Computed values

1. Hf3Zr3NbN7 (space group Cm), O_N (site 5 of 7), substitution level 1/21: LDA (remark: doubtful: it includes the strain energy of another functional's geometry) energy of substitution -0.78 eV
2. A15 Nb3Sn (space group Pm-3n), Sb substituting for Sn, 1 in 8: PET-OMAD-S (machine-learned potential) energy of substitution -0.50 eV
3. MoRh2 (space group Pnma), Pt_Rh (site 1 of 2), substitution level 1/16: PET-OMat-S (machine-learned potential) energy of substitution -0.23 eV
4. TaSi2 (space group P3_212), Cr_Si, substitution level 1/18: HSE06 (remark: doubtful: it includes the strain energy of another functional's geometry) energy of substitution 1.88 eV
5. Mg2Zn2STe3 (space group Pm), I_S, substitution level 1/4: PBEsol (remark: doubtful) energy of substitution 1.72 eV
6. InSbSe3, Ti substituting for In in a sheet, 1 in 4: LDA (remark: doubtful: it includes the strain energy of another functional's geometry) energy of substitution -1.24 eV
7. reidite (ZrSiO4) (space group I4_1/a), silicon-site vanadium, substitution level 1/4: r2SCAN energy of substitution 1.27 eV
8. Pb3S2Se (space group C2/c), I substituting for Se, 1 in 6: HSE06 (remark: doubtful) energy of substitution 0.89 eV
9. MgCu2O3 (space group Pmmn), Al substituting for Mg, 1 in 8: optPBE-vdW (remark: doubtful: it includes the strain energy of another functional's geometry) energy of substitution -0.91 eV
10. Co2PtTe4 (space group I4_1/amd), P_Te, substitution level 1/16: HSE06 (remark: doubtful: it includes the strain energy of another functional's geometry) energy of substitution 0.79 eV
11. CaAl2B2O7 (space group R32), Ga_Al, substitution level 1/8: LDA (remark: doubtful: it includes the strain energy of another functional's geometry) energy of substitution 3.18 eV
12. CuO (space group P4_2/mmc), Cr_Cu, substitution level 1/16: BLYP (remark: doubtful: it includes the strain energy of another functional's geometry) energy of substitution -2.28 eV
13. CrRh3 (space group Pm-3m), Cu_Cr, substitution level 1/8: PBEsol energy of substitution 0.62 eV
14. InGa2AlSe4 (space group P3m1), Hg_Al (next to 1 In and 3 Se), substitution level 1/6: r2SCAN+D3(BJ) energy of substitution 1.44 eV
15. Ca2MgCu3As4 (space group P-4m2), Zn_Cu (4-fold site), substitution level 1/12: r2SCAN (remark: doubtful) energy of substitution 0.11 eV
16. MnN (space group I4/mmm), As_Mn, substitution level 1/16: PBEsol energy of substitution 3.04 eV
17. Cd2Zn3SSe4 (space group C2), Li_Zn (next to 1 S and 3 Se), substitution level 1/9: HSE06 (remark: doubtful: it includes the strain energy of another functional's geometry) energy of substitution 0.86 eV
18. Cu3Au-type TiPt3, Mo_Pt, substitution level 1/24: OFR2 (remark: doubtful: it includes the strain energy of another functional's geometry) energy of substitution 0.81 eV
19. Ta4Al3 (space group P6/mmm), V substituting for Ta (8-fold site), 1 in 16: MACE-MPA-0 (machine-learned potential) energy of substitution 0.01 eV
20. Ca4Hf4O11 (space group Pm), Y_Hf (6-fold site), substitution level 1/8: r2SCAN (remark: doubtful: two programs disagree under PBEsol) energy of substitution -0.20 eV
21. chalcopyrite ZnSnAs2 (space group I-42d), Rh_Zn, substitution level 1/8: HSE06 (remark: doubtful: it includes the strain energy of another functional's geometry) energy of substitution 1.27 eV
22. CsB3H3 (space group Fm-3m), Al_B, substitution level 1/24: TM (remark: doubtful: it includes the strain energy of another functional's geometry) energy of substitution 2.13 eV
23. skutterudite BaPt4Ge12, Al_Pt, substitution level 1/8: PET-MAD-S 1.6 (machine-learned potential) energy of substitution 1.70 eV
24. Ta2GaC MAX phase (space group P63/mmc), Ag substituting for Ta, 1 in 16: HSE06 energy of substitution 3.42 eV
25. 1T-HfSe2, La_Hf, substitution level 1/9: MACE-MPA-0+D3(BJ) (machine-learned potential) energy of substitution 0.23 eV
26. Ta3W2Mo2P7 (space group P3m1), Ti_W (site 1 of 2), substitution level 1/6: MACE-MPA-0 (machine-learned potential) energy of substitution -1.89 eV
27. SnSb4Te7 (space group P-3m1), Ge_Sb (site 1 of 2), substitution level 1/12: optB86b-vdW (remark: doubtful: it includes the strain energy of another functional's geometry) energy of substitution 0.13 eV
28. Y3AlN (space group Pm-3m), Sn_Al, substitution level 1/8: MACE-MPA-0 (machine-learned potential) energy of substitution -0.84 eV
29. D024 TiPd3 (space group P6_3/mmc), Ru_Ti (site 1 of 2), substitution level 1/12: r2SCAN energy of substitution 3.37 eV
30. Tl3VSe4 (space group I-43m), Te substituting for Se, 1 in 16: r2SCAN energy of substitution 0.58 eV
31. LiNbO2 (space group P63/mmc), Ca substituting for Nb, 1 in 8: r2SCAN+D3(BJ)-ATM energy of substitution 2.00 eV
32. Mg3Rh3Ge (space group R-3m), In_Mg, substitution level 1/12: r2SCAN energy of substitution 0.24 eV